DFT results

Compound	Space group	Case	Method	Result
rhombohedral YFe$_3$	R$\bar{3}$m	+2% (0001) biaxial strain, out-of-plane dimension fixed	PET-OMat-S (machine-learned potential)	strain energy per atom 7.335 meV atom⁻¹; avg. in-plane stress (+ = tension) 3.819 GPa
rhombohedral Mg$_3$Pb$_5$S$_7$Se	R3m	+0.8% equibiaxial strain in (0001)	PET-MAD-S 1.6 (machine-learned potential)	strain energy per atom 0.863 meV atom⁻¹; avg. in-plane stress (+ = tension) 0.739 GPa
cubic zinc monosulfide	-	+2% strain along [111], no Poisson relaxation	Stillinger-Weber (force field)	strain energy per atom 2.470 meV atom⁻¹; applied uniaxial stress (σ > 0 for tension) 1.983 GPa
triclinic SnGeSi$_4$	P$\bar{1}$	uniaxial strain ∥ [010]: -1%	GFN1-xTB (tight binding)	strain energy per atom 0.791 meV atom⁻¹; applied uniaxial stress (σ > 0 for tension) -1.055 GPa
trigonal ordered MgSe$_{0.25}$Te$_{0.75}$	P3m1	+0.75% equibiaxial strain in (0001)	PET-OMat-S (machine-learned potential)	strain energy per atom 0.672 meV atom⁻¹; avg. in-plane stress (+ = tension) 0.441 GPa
monoclinic Nb$_2$V$_2$CN$_3$	Cm	uniaxial strain ∥ [001]: -2%	PET-OMAD-S (machine-learned potential)	strain energy per atom 4.382 meV atom⁻¹; applied uniaxial stress (σ > 0 for tension) -7.237 GPa
SnGeSb4Te8	Cm	-2% uniaxial strain along [001]	DFT (PBE)	strain energy per atom 3.091 meV atom⁻¹; applied uniaxial stress (σ > 0 for tension) -1.554 GPa
rhombohedral ordered Sn$_{0.5}$Ge$_{2.5}$N$_4$	R$\bar{3}$m	-0.8% equibiaxial strain in (11$\bar{2}$0)	DFT (PBEsol)	strain energy per atom 2.303 meV atom⁻¹; avg. in-plane stress (+ = tension) -4.135 GPa
orthorhombic Ge$_5$Si	Imm2	uniaxial strain ∥ [100]: -2%	PET-MAD-S 1.6 (machine-learned potential)	strain energy per atom 3.140 meV atom⁻¹; applied uniaxial stress (σ > 0 for tension) -2.276 GPa
half-Heusler NbCoSn	-	-1.5% equibiaxial strain in (001)	DFT (PBEsol)	strain energy per atom 9.218 meV atom⁻¹; avg. in-plane stress (+ = tension) -5.650 GPa
tellurium-I	-	uniaxial strain ∥ [1$\bar{1}$00]: +3%	r2SCAN+D3(BJ)	strain energy per atom 1.182 meV atom⁻¹; applied uniaxial stress (σ > 0 for tension) 0.500 GPa
orthorhombic ordered Ta$_{0.5}$Nb$_{0.5}$P	Imm2	-3% equibiaxial strain in (010)	DFT (r2SCAN)	strain energy per atom 31.74 meV atom⁻¹; avg. in-plane stress (+ = tension) -10.78 GPa
fcc copper	-	uniaxial strain ∥ [111]: +2%	PET-OMat-S (machine-learned potential)	strain energy per atom 2.765 meV atom⁻¹; applied uniaxial stress (σ > 0 for tension) 3.699 GPa
rhombohedral Ga$_5$AlN$_6$	R3	uniaxial strain ∥ [0001]: -1.6%	GFN1-xTB (tight binding)	strain energy per atom 1.851 meV atom⁻¹; applied uniaxial stress (σ > 0 for tension) -2.901 GPa
monoclinic LaBrCl$_2$	Pm	uniaxial strain ∥ [100]: +1.5%	DFT (PBE)	strain energy per atom 0.568 meV atom⁻¹; applied uniaxial stress (σ > 0 for tension) 0.411 GPa
tungsten(IV) sulfide (WS$_2$)	-	two-dimensional crystal, uniaxial ε = +1.5% along the shortest lattice translation	GFN1-xTB (tight binding)	strain energy per atom 2.237 meV atom⁻¹; in-plane uniaxial stress (+ tensile, − compressive) 1.578 N/m